O vacancy near the amorphous HfO2/amorphous InGaZnO4 interface, 0.1 Å into the amorphous InGaZnO4 from interface 2, total charge +1, reaction: H in the O vacancy → the vacancy + H on a nearby anion by r²SCAN + harmonic transition-state theory (remark: one path at one site in one model; an end point may not be fully relaxed; only H's modes are counted; no tunnelling; not checked against measurements) -> kH/kD for the forward reaction at 125 °C 1.7, kH/kD for the forward reaction at 400 °C 1.5
an Al dangling bond (backed by three N) near the interface of Si3N4 on the polar faces of Al0.25Ga0.75N, 0.7 Å into the Al0.25Ga0.75N from interface 1, the metal face, (0001), of Al0.25Ga0.75N against Si3N4, total charge 0, reaction: Al-H + H′2 → Al-H′ + HH′ by r²SCAN + harmonic transition-state theory (remark: one path at one site in one model; more than one step, with one saddle converged; only H's modes are counted; no tunnelling; not checked against measurements) -> kH/kD for the forward reaction at 125 °C 1.7, kH/kD for the forward reaction at 400 °C 1.5, reverse-rate isotope ratio, H over D, at T = 125 °C 1.7, reverse-rate isotope ratio, H over D, at T = 400 °C 1.5
Ga dangling bond back-bonded to three N atoms near the interface of Si3N4 on the polar faces of GaN, 0.6 Å into the GaN from interface 1, the Ga face, (0001), of GaN against Si3N4, total charge 0, reaction: Ga-H → bare Ga + H on a nearby anion by r²SCAN + harmonic transition-state theory (remark: one path at one site in one model; a route with other bond changes is lower; only H's modes are counted; no tunnelling; not checked against measurements) -> kH/kD for the forward reaction at 125 °C 1.7, kH/kD for the forward reaction at 400 °C 1.5, reverse-rate isotope ratio, H over D, at T = 125 °C 4.7, reverse-rate isotope ratio, H over D, at T = 400 °C 2.6
normal O site near the interface of an amorphous SiO2 film on amorphous InGaZnO4, 1.5 Å into the amorphous SiO2 from interface 2, total charge +1, reaction: among the atoms of O-H, a step that breaks Ga-O, Zn-O, Zn-O and O-H and forms Ga-O and O-H by r²SCAN + harmonic transition-state theory (remark: one path at one site in one model; a more direct path may be much lower; an end point may not be fully relaxed; more than one step, with one saddle converged; only H's modes are counted, with one too many at the saddle; no tunnelling; not checked against measurements) -> kH/kD for the forward reaction at 125 °C 0.9, kH/kD for the forward reaction at 400 °C 0.9, reverse-rate isotope ratio, H over D, at T = 125 °C 0.9, reverse-rate isotope ratio, H over D, at T = 400 °C 0.9
regular O atom near the interface of an amorphous Al2O3 film on a bixbyite In2O3(001) surface, 5.1 Å into the amorphous Al2O3 from interface 2, total charge +1, reaction: O-H → H on another O, sought towards the channel's middle by r²SCAN + harmonic transition-state theory (remark: one path at one site in one model; the reactants have a lower arrangement; only H's modes are counted; no tunnelling; not checked against measurements) -> kH/kD for the forward reaction at 125 °C 3.7, kH/kD for the forward reaction at 400 °C 2.3
Si dangling bond back-bonded to three O atoms near the interface of SiO2 on Si0.75Ge0.25(001) strained to Si, 3.6 Å into the amorphous SiO2 from interface 2, total charge 0, reaction: Si-H + HCl → Si-Cl + H2 by r²SCAN + harmonic transition-state theory (remark: one path at one site in one model; only H's modes are counted; no tunnelling; not checked against measurements) -> kH/kD for the forward reaction at 125 °C 2.3, kH/kD for the forward reaction at 400 °C 1.9, reverse-rate isotope ratio, H over D, at T = 125 °C 2.1, reverse-rate isotope ratio, H over D, at T = 400 °C 2.1
O vacancy near the interface of orthorhombic Hf0.5Zr0.5O2(100) on amorphous Al2O3, 0.0 Å into the amorphous Al2O3 from interface 1, total charge 0, reaction: among the atoms of the O vacancy + H2, a step that breaks Al-H and Al-H and forms Zr-H and Hf-H by r²SCAN + harmonic transition-state theory (remark: one path at one site in one model; a more direct path may be much lower; a higher saddle may be missing; more than one step, with one saddle converged; only H's modes are counted, with one too many at the saddle; no tunnelling; not checked against measurements) -> kH/kD for the forward reaction at 125 °C 1.5, kH/kD for the forward reaction at 400 °C 1.2
SiO2 on (001) silicon, Si dangling bond (backed by three Si, a model of the Pb1 centre) near the interface, 0.6 Å into the Si from interface 2, total charge 0, reaction: Si-H + H2O → Si-OH + H2 by r²SCAN + harmonic transition-state theory (remark: one path at one site in one model; only H's modes are counted; no tunnelling; not checked against measurements) -> kH/kD for the forward reaction at 125 °C 5.3, kH/kD for the forward reaction at 400 °C 2.8
O vacancy near the amorphous HfO2/amorphous InGaZn4O7 interface, 2.0 Å into the amorphous InGaZn4O7 from interface 2, total charge +1, reaction: H in the O vacancy → the vacancy + H on a nearby anion by r²SCAN + harmonic transition-state theory (remark: one path at one site in one model; may include a change elsewhere in the stack; only H's modes are counted; no tunnelling; not checked against measurements) -> kH/kD for the forward reaction at 125 °C 2.0, kH/kD for the forward reaction at 400 °C 1.6, reverse-rate isotope ratio, H over D, at T = 125 °C 4.6, reverse-rate isotope ratio, H over D, at T = 400 °C 2.5
O vacancy near the amorphous Hf0.5Zr0.5O2/amorphous SiO2 interface, 0.3 Å into the amorphous Hf0.5Zr0.5O2 from interface 1, total charge +1, reaction: H in the O vacancy → the vacancy + H on a nearby anion by r²SCAN + harmonic transition-state theory (remark: one path at one site in one model; only H's modes are counted, with one too many at the saddle; no tunnelling; not checked against measurements) -> kH/kD for the forward reaction at 125 °C 1.4, kH/kD for the forward reaction at 400 °C 1.2
a C dangling bond (backed by three Si, a C adatom over a second-layer C) near the interface of SiO2 on the polar faces of 4H-SiC, 0.5 Å into the amorphous SiO2 from interface 1, the Si face, (0001), of 4H-SiC against SiO2, total charge 0, reaction: C• + H2 → C-H + H by r²SCAN + harmonic transition-state theory (remark: one path at one site in one model; the released atom ends up bonded, not free; only H's modes are counted; no tunnelling; the same calculation in HSE06 missed its lab check) -> kH/kD for the forward reaction at 125 °C 3.7, kH/kD for the forward reaction at 400 °C 2.6, reverse-rate isotope ratio, H over D, at T = 125 °C 6.4, reverse-rate isotope ratio, H over D, at T = 400 °C 3.0
a regular O atom near the interface of amorphous Al2O3 on amorphous InGaZnO4, 6.4 Å into the amorphous InGaZnO4 from interface 1, total charge +1, reaction: among the atoms of O-H, a step that breaks In-O, Zn-O and O-H and forms Zn-O and O-H by r²SCAN + harmonic transition-state theory (remark: one path at one site in one model; a more direct path may be much lower; only H's modes are counted, with one too many at the saddle; no tunnelling; not checked against measurements) -> kH/kD for the forward reaction at 125 °C 1.7, kH/kD for the forward reaction at 400 °C 1.4, reverse-rate isotope ratio, H over D, at T = 125 °C 1.7, reverse-rate isotope ratio, H over D, at T = 400 °C 1.3
a Ge dangling bond (backed by two Ge and one O) near the interface of SiO2 on Ge(001), 0.6 Å into the Ge from interface 1, total charge +1, reaction: Ge-H + H in a bond of the channel → bare Ge + H2 by r²SCAN + harmonic transition-state theory (remark: one path at one site in one model; an end point may not be fully relaxed; only H's modes are counted, with one too many at the saddle; no tunnelling; not checked against measurements) -> kH/kD for the forward reaction at 125 °C 2.0, kH/kD for the forward reaction at 400 °C 1.4
an O vacancy near the interface of amorphous HfO2 on amorphous In3GaZn2O8, 1.4 Å into the amorphous HfO2 from interface 2, total charge +1, reaction: H in the O vacancy → the vacancy + H on a nearby anion by r²SCAN + harmonic transition-state theory (remark: one path at one site in one model; only H's modes are counted; no tunnelling; not checked against measurements) -> kH/kD for the forward reaction at 125 °C 2.0, kH/kD for the forward reaction at 400 °C 1.6, reverse-rate isotope ratio, H over D, at T = 125 °C 4.9, reverse-rate isotope ratio, H over D, at T = 400 °C 2.6
near-interface Si dangling bond with two Si and one Ge back-bonds in the HfO2/SiO2/Si-strained Si0.75Ge0.25(001) stack, 0.4 Å into the Si0.75Ge0.25 from interface 1, the upper (001) face of Si0.75Ge0.25 against SiO2, total charge 0, reaction: Si-H → bare Si + H in a nearby bond by r²SCAN + harmonic transition-state theory (remark: one path at one site in one model; only H's modes are counted; no tunnelling; the same calculation in HSE06 missed its lab check) -> kH/kD for the forward reaction at 125 °C 1.9, kH/kD for the forward reaction at 400 °C 1.6
three-coordinated Si dangling-bond site (all three neighbours Si) near the interface of HfO2/SiO2 on a Si(001) substrate, 0.4 Å into the Si from interface 1, the upper (001) face of Si against SiO2, total charge +1, reaction: Si-H + H in a bond of the channel → bare Si + H2 by r²SCAN + harmonic transition-state theory (remark: one path at one site in one model; only H's modes are counted; no tunnelling; the same calculation in HSE06 missed its lab check) -> kH/kD for the forward reaction at 125 °C 1.9, kH/kD for the forward reaction at 400 °C 1.6, reverse-rate isotope ratio, H over D, at T = 125 °C 2.4, reverse-rate isotope ratio, H over D, at T = 400 °C 2.2
V_O near the amorphous-Al2O3/ZnO(11-20) interface, 0.5 Å into the amorphous Al2O3 from interface 1, total charge +2, reaction: H in the O vacancy + H on a nearby anion → the vacancy + H2 by r²SCAN + harmonic transition-state theory (remark: one path at one site in one model; only H's modes are counted; no tunnelling; not checked against measurements) -> kH/kD for the forward reaction at 125 °C 3.1, kH/kD for the forward reaction at 400 °C 2.1
an O vacancy near the interface of SiO2 on the polar faces of Al0.25Ga0.75N, 1.0 Å into the amorphous SiO2 from interface 1, the metal face, (0001), of Al0.25Ga0.75N against SiO2, total charge +1, reaction: H in the O vacancy → the vacancy + H on a nearby anion by r²SCAN + harmonic transition-state theory (remark: one path at one site in one model; only H's modes are counted; no tunnelling; not checked against measurements) -> kH/kD for the forward reaction at 125 °C 2.0, kH/kD for the forward reaction at 400 °C 1.6
O vacancy near the interface of SiO2 on relaxed Si0.25Ge0.75(001), 0.1 Å into the Si0.25Ge0.75 from interface 1, total charge 0, reaction: Si-Si + H2O → Si-OH + H-Si by r²SCAN + harmonic transition-state theory (remark: one path at one site in one model; only H's modes are counted; no tunnelling; not checked against measurements) -> kH/kD for the forward reaction at 125 °C 4.5, kH/kD for the forward reaction at 400 °C 2.6, reverse-rate isotope ratio, H over D, at T = 125 °C 1.9, reverse-rate isotope ratio, H over D, at T = 400 °C 1.6
Ga3≡As• dangling bond near the HfO2/GaAs(110) interface, 1.2 Å into the GaAs from interface 2, the lower (110) face of GaAs against HfO2, total charge 0, reaction: As• + H2 → As-H + H by r²SCAN + harmonic transition-state theory (remark: one path at one site in one model; the released atom ends up bonded, not free; only H's modes are counted; no tunnelling; not checked against measurements) -> kH/kD for the forward reaction at 125 °C 4.0, kH/kD for the forward reaction at 400 °C 2.7, reverse-rate isotope ratio, H over D, at T = 125 °C 3.3, reverse-rate isotope ratio, H over D, at T = 400 °C 2.2
regular O atom near the interface of amorphous Al2O3 on β-Ga2O3(-201), 1.0 Å into the amorphous Al2O3 from interface 2, total charge +1, reaction: O-H → H on another O, sought towards the channel's middle by r²SCAN + harmonic transition-state theory (remark: one path at one site in one model; only H's modes are counted; no tunnelling; not checked against measurements) -> kH/kD for the forward reaction at 125 °C 3.9, kH/kD for the forward reaction at 400 °C 2.4, reverse-rate isotope ratio, H over D, at T = 125 °C 3.6, reverse-rate isotope ratio, H over D, at T = 400 °C 2.4
regular network Hf-O bond near the interface of a-InGa3Zn2O8 with an a-HfO2 overlayer, 3.0 Å into the amorphous HfO2 from interface 1, total charge 0, reaction: among the atoms of Hf-O + HF, a step that breaks O-Hf, O-H, O-Hf, O-Hf, Hf-O, Hf-O and Hf-F and forms Zn-O, O-Hf, O-Hf, O-Hf, O-Hf, O-Hf, O-H, Hf-F, Hf-O, Hf-F and Hf-O by r²SCAN + harmonic transition-state theory (remark: one path at one site in one model; a more direct path may be much lower; may include a change elsewhere in the stack; more than one step, with one saddle converged; only H's modes are counted, with one too many at the saddle; no tunnelling; not checked against measurements) -> kH/kD for the forward reaction at 125 °C 1.3, kH/kD for the forward reaction at 400 °C 1.2, reverse-rate isotope ratio, H over D, at T = 125 °C 1.2, reverse-rate isotope ratio, H over D, at T = 400 °C 1.2
a Ge dangling bond (backed by two Ge and one O) near the interface of GeO2 on Ge(001), 0.9 Å into the Ge from interface 1, total charge +1, reaction: Ge-H + H on an anion → bare Ge + H2 by r²SCAN + harmonic transition-state theory (remark: one path at one site in one model; the reactants have a lower arrangement; only H's modes are counted; no tunnelling; not checked against measurements) -> kH/kD for the forward reaction at 125 °C 3.4, kH/kD for the forward reaction at 400 °C 2.2
dangling bond on a silicon atom with two Si and one O nearest neighbors, in the vicinity of the HfO2/Si(001) interface, 0.4 Å into the Si from interface 1, the upper (001) face of Si against HfO2, total charge 0, reaction: Si• + HF → Si-F + H by r²SCAN + harmonic transition-state theory (remark: one path at one site in one model; the released atom ends up bonded, not free; an end point may not be fully relaxed; more than one step, with one saddle converged; the reactants have a lower arrangement; only H's modes are counted; no tunnelling; not checked against measurements) -> kH/kD for the forward reaction at 125 °C 1.2, kH/kD for the forward reaction at 400 °C 1.2
O vacancy near the amorphous Al2O3/amorphous InGa3Zn2O8 interface, 1.7 Å into the amorphous InGa3Zn2O8 from interface 2, total charge +2, reaction: H in the O vacancy + H on a nearby anion → the vacancy + H2 by r²SCAN + harmonic transition-state theory (remark: one path at one site in one model; may include a change elsewhere in the stack; the reactants have a lower arrangement; only H's modes are counted, with one too many at the saddle; no tunnelling; not checked against measurements) -> kH/kD for the forward reaction at 125 °C 1.0, kH/kD for the forward reaction at 400 °C 1.0
a regular Zn-O bond near the interface of amorphous Al2O3 on amorphous InGaZn4O7, 0.2 Å into the amorphous Al2O3 from interface 1, total charge 0, reaction: Zn-O + H2O → Zn-OH + H-O by r²SCAN + harmonic transition-state theory (remark: one path at one site in one model; only H's modes are counted; no tunnelling; not checked against measurements) -> kH/kD for the forward reaction at 125 °C 1.3, kH/kD for the forward reaction at 400 °C 1.3, reverse-rate isotope ratio, H over D, at T = 125 °C 1.5, reverse-rate isotope ratio, H over D, at T = 400 °C 1.5
a regular Al-O bond near the interface of Al2O3 on GaN(0001), 1.6 Å into the amorphous Al2O3 from interface 1, the Ga face, (0001), of GaN against Al2O3, total charge 0, reaction: Al-O + H2O → Al-OH + H-O by r²SCAN + harmonic transition-state theory (remark: one path at one site in one model; the bonds that change differ from those named; a higher saddle may be missing; more than one step, with one saddle converged; only H's modes are counted; no tunnelling; not checked against measurements) -> kH/kD for the forward reaction at 125 °C 1.7, kH/kD for the forward reaction at 400 °C 1.5, reverse-rate isotope ratio, H over D, at T = 125 °C 1.3, reverse-rate isotope ratio, H over D, at T = 400 °C 1.3
ordinary Si–Si bond in the vicinity of the Si(001)/Si4O5N2 interface, 1.0 Å into the Si from interface 1, total charge 0, reaction: Si-Si + HF → Si-F + H-Si by r²SCAN + harmonic transition-state theory (remark: one path at one site in one model; only H's modes are counted; no tunnelling; not checked against measurements) -> kH/kD for the forward reaction at 125 °C 4.1, kH/kD for the forward reaction at 400 °C 2.5, reverse-rate isotope ratio, H over D, at T = 125 °C 2.0, reverse-rate isotope ratio, H over D, at T = 400 °C 1.6
O vacancy near the interface of monoclinic HfO2(001) on amorphous SiO2, 1.5 Å into the monoclinic HfO2 from interface 1, total charge +1, reaction: H in the O vacancy → the vacancy + H on a nearby anion by r²SCAN + harmonic transition-state theory (remark: one path at one site in one model; only H's modes are counted; no tunnelling; not checked against measurements) -> kH/kD for the forward reaction at 125 °C 1.5, kH/kD for the forward reaction at 400 °C 1.4, reverse-rate isotope ratio, H over D, at T = 125 °C 4.8, reverse-rate isotope ratio, H over D, at T = 400 °C 2.7
Si3N4/Si(001) interface with a nearby nitrogen vacancy, 0.1 Å into the Si from interface 1, total charge +1, reaction: among the atoms of the N vacancy + H2, a step that breaks H-H and forms Si-H and Si-H by r²SCAN + harmonic transition-state theory (remark: one path at one site in one model; a more direct path may be much lower; only H's modes are counted; no tunnelling; not checked against measurements) -> kH/kD for the forward reaction at 125 °C 2.1, kH/kD for the forward reaction at 400 °C 1.8, reverse-rate isotope ratio, H over D, at T = 125 °C 1.6, reverse-rate isotope ratio, H over D, at T = 400 °C 1.3
an O vacancy near the interface of amorphous Al2O3 on amorphous SiO2, 0.5 Å into the amorphous SiO2 from interface 1, total charge +1, reaction: H in the O vacancy → the vacancy + H on a nearby anion by r²SCAN + harmonic transition-state theory (remark: one path at one site in one model; more than one step, with one saddle converged; only H's modes are counted; no tunnelling; not checked against measurements) -> kH/kD for the forward reaction at 125 °C 1.8, kH/kD for the forward reaction at 400 °C 1.6
AsGaIn≡As• centre near the interface of Al2O3 on As-terminated In0.5Ga0.5As(001), 1.3 Å into the In0.5Ga0.5As from interface 1, the upper As-terminated (001) face of In0.5Ga0.5As against Al2O3, total charge 0, reaction: As-H + H2O → As-OH + H2 by r²SCAN + harmonic transition-state theory (remark: one path at one site in one model; an end point may not be fully relaxed; more than one step, with one saddle converged; only H's modes are counted; no tunnelling; not checked against measurements) -> kH/kD for the forward reaction at 125 °C 3.7, kH/kD for the forward reaction at 400 °C 2.2